First-principles data

| crystal | symmetry | system | functional | remark | result |
|---|---|---|---|---|---|
| a-InZnO (In:Zn = 1:2) | - | O atom (bonded to 2 In and 2 Zn; 3.07 Å from the defect) at an O vacancy holding one H (charge -1; as H on metal; the missing O was bonded to 5 Zn; nearest metals Zn at 1.8 Å, Zn at 1.9 Å, Zn at 2.1 Å, Zn at 2.2 Å and Zn at 2.3 Å) | HSE06 on r2SCAN geometries | such values missed their lab check; a learned potential made the glass; it may ionize in a larger cell; metals trap two of the electrons, and in HSE06 such forms are almost never as stable as charge +1 | ¹⁷O QCC (C_Q) -2.49 MHz |
| bixbyite In2O3 | Ia-3 | Ga on In's site next to interstitial O, charge +1, C1 symmetry, local vibrational mode: the only one, mainly a stretch of O-O | DFT (r2SCAN) | its lab check passed, but had no case like this | ν_harm(¹⁸O) − ν_harm(¹⁶O) for isotopic substitution of the defect O -30.4 cm-1; isotopic shift in harmonic frequency on substituting ¹⁸O for ¹⁶O at a site 1.35 Å from the defect's O -28.7 cm-1 |
| zircon-type hafnium silicate | - | nearest-neighbor F_O–V_O pair, charge -2, spin 1/2, about Cs symmetry, nucleus: O with 1 Si at 1.62 Å and 2 Hf at 2.11 to 2.25 Å, 3.91 Å from the atom with the most spin, mean of 2 alike | hybrid DFT (HSE06) | - | ¹⁷O isotropic hyperfine coupling constant -10.5 MHz; anisotropic ¹⁷O hyperfine coupling constant b (A∥ = a + 2b) -1.45 MHz; site spin magnetisation (Voronoi-cell integration) 0.022 electrons; atomic s spin population ρs (PAW sphere) 0.001 electrons; p-orbital spin population in the atom's PAW sphere 0.005 electrons |
| wurtzite gallium nitride | P6_3mc, No. 186 | nearest-neighbor As_N–B_Ga pair, charge +2, C1 symmetry, local vibrational mode: the 2nd highest of 8 | HSE06 at r2SCAN's lattice | - | wave number within the harmonic approximation 938 cm-1 |
| SiO2/Si3N4 | - | Si dangling bond (backed by three N) with P in place of the Si (charge 0; 2.1 Å into the amorphous Si3N4 from the interface; nearest its centre are P at 0.0 Å, N at 1.7 Å and N at 1.7 Å) in a stack | PBEsol on HSE06 geometries | atoms' shifts narrowly missed their lab check; one small model of the interface | initial-state Si 2p BE shift due to the defect for the atom with the higher of 2 distinct values 3.1 Å from its center 0.07 eV; initial-state O 1s binding energy shift due to the defect, for a single atom 3.1 Å from the defect centre -0.03 eV; initial-state Si 2p binding energy shift due to the defect, for a single atom 3.2 Å from the defect centre 0.14 eV; initial-state O 1s binding energy shift due to the defect, for a single atom 3.3 Å from the defect centre 0.01 eV; defect-induced N 1s XPS binding energy shift in the initial-state approximation, averaged over 2 atoms located 3.4 Å from the center of the defect -0.01 eV; initial-state N 1s binding energy shift due to the defect, for a single atom 3.5 Å from the defect centre -0.03 eV |
| 4H-silicon carbide | P6_3mc, No. 186 | nearest-neighbor C_i–O_i pair, net spin 1 μB at charge -1 and 0 μB at charge -2 | hybrid DFT (HSE06) | such energies were too low in their lab check | E_abs for electron photoemission to the conduction band from q = -2 (vertical) 1.04 eV; vertical photoluminescence energy for hole capture at charge -2 2.11 eV |
| gas-phase reaction Cu(dmap)2 + H → Cu(CH3N(CH3)CH2C(CH3)O)(dmap) + H2 | - | dmap: 1-dimethylamino-2-propoxide | transition-state theory with Eckart tunneling on PW6B95-D3(BJ)//ωB97X-D3(BJ) | not checked against measurements; spin-contaminated | decadic logarithm of the reaction rate constant in cm³ per molecule per second at 100 °C in the high-pressure limit -10.5; decadic logarithm of the reaction rate constant in cm³ per molecule per second at 200 °C in the high-pressure limit -10.5; decadic logarithm of the reaction rate constant in cm³ per molecule per second at 300 °C in the high-pressure limit -10.5; decadic logarithm of the reaction rate constant in cm³ per molecule per second at 400 °C in the high-pressure limit -10.5 |
| gaseous SiCl2(py) | - | name: dichloro(pyridine)silicon | binary-encounter-Bethe (BEB) theory on G0W0 levels//ωB97X-D3(BJ) | this method missed its lab check | peak electron-impact total ionization cross section (TICS) 23.8 Å² |
| reaction AlCpI2* → AlI2* + (Cp)* on Al/Rh-terminated RhAl(110) | - | - | r2SCAN+rVV10//rev-vdW-DF2 | the same calculation in rev-vdW-DF2 missed its lab check; an adsorbate's ring lies on the surface, and has nearly left its metal; the barrier may be far too high, as the path may not begin at the reactant's lowest pose; only an estimate, as no saddle converged | forward activation barrier from the adsorbed reactant 0.34 eV |
| (0001) surface of β-Si3N4 bearing 6.0 NH2 and 6.0 NH per square nanometer | - | band of the antisymmetric Hf-N stretch of NH2 bonded to Hf (mixed with the motion of the slab's own bonds; the higher in wavenumber of 2 such; one mode per cell) at the reacting site after the step N-H* + N-Hf(NH2)3* → (N)2Hf(NH2)2* + NH3 (earlier: HfCl4 binds at N-H and loses Cl as HCl, then NH3 replaces the grafted group's Cl with NH2, releasing HCl (three times)), 1.5 nm² cell | DFT-PBEsol | such values missed their lab check in r2SCAN+rVV10; the product may have lower forms; less sure, as it couples to atoms that were held | wave number (harmonic) 543 cm-1 |
| diamond cubic Si | Fd-3m | Al on Si's site next to interstitial C, net spin 1 μB at charge 0 and 0 μB at charge -1, in a metastable form at charge 0 | DFT (r2SCAN) | this method missed its lab check | (0/−) charge transition level above the VBM 0.44 eV; (0/−) charge transition level below the CBM 0.34 eV |
| ligand exchange reaction [Mn(C2H3N3)(H2O)5]²⁺ + C2H3N3 → [Mn(C2H3N3)2(H2O)4]²⁺ + H2O in water | - | ligand, in any protonation state: 1,2,4-triazole | r2SCAN-D4/SMD//B3LYP-D4 with no outer waters | the same calculation in ωB97M-V/SMD missed its lab check; the method's mean absolute error on like measurements is 10.1 log units | log10 of the stability constant at 25 °C -0.5 |
| amorphous Ga-Zn oxide (Ga:Zn = 2:1) | - | O atom (bonded to 2 Ga and 1 Zn at 1.84 to 1.99 Å) (the higher in coupling of 2 such), defect-free, quenched sample 4 | HSE06 on r2SCAN geometries | such values missed their lab check; a learned potential made the glass | ¹⁷O QCC (C_Q) 5.29 MHz |
| coherent Si0.5Ge0.5/Si(001) heterostructure with Si0.5Ge0.5 strained to the substrate | - | Si atom (bonded to 2 Si at 2.35 to 2.48 Å and 1 Ge at 2.40 Å; 2.1 Å from the defect's centre; 6.3 Å into the Si0.5Ge0.5 from the interface) at a Ge vacancy (charge 0; 4.9 Å into the Si0.5Ge0.5 from the interface) in a stack | HSE06 ΔSCF | atoms' shifts narrowly missed their lab check; one small model of the interface; the frozen core made Si's shifts 12% too large in test molecules | Si 2p CLS vs. the mean BE in the defect-free Si0.5Ge0.5 interior 0.04 eV |
| α-cristobalite SiO2(101) with 4.9 single silanols per nm² | - | band of the rock of CH3 bonded to Si (mixed with the antisymmetric Si-C stretch of CH3 bonded to Si; the 2nd highest in wavenumber of 3 such; 2 modes per cell) at the reacting site before the step O-SiMe3* + SiH2Cl2 → O-SiH2Cl* + SiMe3Cl (earlier: SiMe3(NMe2) binds at O-H and loses NMe2 as HNMe2), 1.6 nm² cell | r2SCAN+rVV10 | not checked against measurements | infrared intensity I⊥ (per cell, field perpendicular to the surface plane) 0.1 km/mol |
| hydroxylated hexagonal La2O3(0001) (10.0 OH/nm²) | - | N atom (in C6H19N3OTa; bonded to 2 C and Ta) of the adsorbed product of the step O-Ta(NMe2)4* + H2O → O-Ta(NMe2)3(OH)* + HNMe2 (earlier: Ta(NMe2)5 binds at O-H and loses NMe2 as HNMe2), coverage 0.83 per nm² | r2SCAN on r2SCAN+rVV10 geometries | one of several forms of this termination; the surface is metastable, as it has a lower form; the product may have lower forms | ground-state QTAIM charge of N -1.26 e |
| HfZrO4 | Pc | W on Hf's site next to interstitial H, polar orthorhombic phase, Hf and Zr in alternate (001) planes, charge -2, spin 1/2, about C1 symmetry, nucleus: Zr with 7 O at 2.03 to 2.35 Å, 3.76 Å from the atom with the most spin | DD-PBE0 on HSE06 geometries | - | site spin magnetisation (Voronoi-cell integration) 0.005 electrons |
| PH3 on an initially clean (110) surface of IrO2 | - | coverage 0.83 per nm², intact | vdW-DF2 | the same calculation in r2SCAN+rVV10 missed its lab check; the thin slab distorts; at best metastable, as a reacted form is lower in r2SCAN+rVV10 | energy of adsorption, negative when adsorption is favorable -2.08 eV |
| NH2* + O* → NH* + OH* step on Sc/Si-terminated ScSi(010) in the c < a < b axis setting | - | - | optB88-vdW//rev-vdW-DF2 | not checked against measurements | ΔE_rxn (species adsorbed separately) 0.76 eV |
| monoclinic hafnium oxide | P2_1/c, No. 14 | nearest-neighbor Sn_Hf–H_i pair, net spin 0 μB at charge -1 and 1 μB at charge -2, in a metastable form at charge -1 | HISS | one charge is never the lowest (negative U); the pair isn't bound at some charges; the host also self-traps holes; such values missed their lab check | vertical photoluminescence energy for hole capture at charge -2 4.07 eV |
| HCO on the (0001) surface of ruthenium precovered with 2.0 CH2CHCHCH2 species per nm² | - | 1.02 nm² cell | rev-vdW-DF2 | an adsorbed state may be short-lived | net Bader charge of the adsorbate -0.67 e; work-function difference between the surface with and without the adsorbate 0.02 eV; highest harmonic vibrational frequency of the adsorbate 2847 cm-1 |
| α-quartz germanium dioxide | - | P_Ge, charge +1, C2 symmetry, local vibrational mode: the highest of 9 | PBEsol at r2SCAN's lattice | its lab check passed, but had no case like this | wave number within the harmonic approximation 1058 cm-1 |
| baddeleyite (zirconia) | - | nearest-neighbor N_O–Ti_Zr pair, in its lowest form at each charge | DD-r2SCAN | not checked against measurements | Ω_rel for q = +3 with EF at the valence-band maximum -1.9 Å3; V_rel (q = +3, EF = CBM) -1.0 Å3; linear strain dependence of the formation energy under in-plane biaxial tension on (001), defect charge +3, Fermi level pinned at the valence band edge 82 meV/%; formation energy change per unit tensile strain under [100] uniaxial stress, q = +3, EF at the valence band maximum 56 meV/% |
| non-crystalline In–Ga–Zn oxide with [In]:[Ga]:[Zn] = 1:1:2 | - | O atom (bonded to 2 In and 1 Ga; 2.82 Å from the defect) at interstitial H (charge +1; as a hydroxyl; nearest metals Ga at 2.5 Å, In at 2.6 Å, In at 2.7 Å, Ga at 2.9 Å and Zn at 3.0 Å) | LAK on r2SCAN geometries | such values missed their lab check; a learned potential made the glass | ¹⁷O QCC (C_Q) 4.94 MHz |
| a-InGaO (In:Ga = 1:1) | - | O atom (bonded to 2 In and 2 Ga; 3.26 Å from the defect) at an O vacancy (charge +2; the missing O was bonded to 1 In and 3 Ga; nearest metals Ga at 2.2 Å, Ga at 2.3 Å, Ga at 2.3 Å, In at 2.7 Å and Ga at 3.0 Å) | HSE06 on r2SCAN geometries | such values missed their lab check; a learned potential made the glass; the sign means little, as η is near 1 | ¹⁷O QCC (C_Q) -1.94 MHz |
| monoclinic YAl3N4 | Cm, No. 8 | Ag_Al, an ordered alloy, on the 2a site with 4 N neighbours at a mean 1.96 Å | r2SCAN with HSE06 band edges | less sure for a partly filled d or f shell; a charge may not be stable; an unsure finite-size correction; the carriers may be the host's own; the host's gap may be too narrow | (4+/3+) charge transition level above the VBM 0.23 eV; (4+/3+) charge transition level below the CBM 3.48 eV |
| gaseous Mn(EtCp)(OH)⁺ | - | quintet, cation of: (ethylcyclopentadienyl)(hydroxo)manganese | ωB97X-D3(BJ) | - | shortest center-to-ligand Mn-C distance 2.243 angstrom; max. central atom-ligand distance d(Mn-C) 2.303 angstrom; Mn-O internuclear distance 1.757 angstrom; EtCp-Mn-O angle 154 degrees |
| cubic cadmium telluride | - | H_Te | DD-RSH-CAM | spin-orbit coupling matters here, and is left out; this method missed its lab check | (+/−) charge transition level above the VBM 1.54 eV; (+/−) charge transition level below the CBM 0.42 eV |
| gas-phase reaction RhCl(CO)2 + HBr → RhBr(CO)2 + HCl | - | - | ωB97X-D3(BJ) | - | r_Rh–Br (new bond in product 1) 2.37 angstrom; Mayer bond order of the new Rh-Br bond in the first product 0.84; net atomic charge of Rh in the first product by Hirshfeld partitioning 0.24 e; H–Cl internuclear separation for the new bond in the second-listed product 1.28 angstrom; MBO of the newly formed H–Cl bond in product 2 0.99 |
| Al | Fm-3m | Sb on Al's site | DFT (r2SCAN) | not checked against measurements | heat of solution of Sb from bulk antimony 1.35 eV |
| gaseous CHF2OCH3 | - | name: difluoromethyl methyl ether | binary-encounter-Bethe (BEB) theory on G0W0 levels//ωB97X-D3(BJ) | not checked against measurements | electron-impact total ionization cross section (TICS) at 15 eV 0.267 Å²; electron-impact total ionization cross section (TICS) at 20 eV 1.55 Å²; electron-impact total ionization cross section (TICS) at 30 eV 4.29 Å²; electron-impact total ionization cross section (TICS) at 50 eV 7.20 Å²; electron-impact total ionization cross section (TICS) at 70 eV 8.30 Å²; electron-impact total ionization cross section (TICS) at 100 eV 8.68 Å² |
| bare W(110) slab | - | C atom (bonded to 3 H and C; 2.8 Å above the adsorbate-free surface's top heavy atom) of intact adsorbed ZnEt2, coverage 0.88 per nm² | RPBE ΔSCF on r2SCAN+rVV10 geometries | its lab check passed, but had no case like this; at best metastable, as a reacted form is lower | C 1s core-level binding energy (CLBE, Fermi-level reference, aligned to one measured peak) 284.41 eV |